When O3 on α-cristobalite SiO2(101) with 4.9 Si-H/nm² (adsorbed without dissociation, 0.61/nm²) is calculated with r2SCAN+rVV10 (remark: at best metastable, as a reacted form is lower in r2SCAN+rVV10), the Bader net charge on the adsorbed molecule or its fragments is -0.02 e and the adsorbate-induced shift of the vacuum level is -0.10 eV.